Calculated properties

Mg4In2AsPN8 (space group Pm) / SCAN0 (remark: doubtful: it includes the strain energy of another functional's geometry) / enthalpy of mixing ΔH_mix from the Pmn21 end members Mg2InPN4 and Mg2InAsN4: 4.600 meV per atom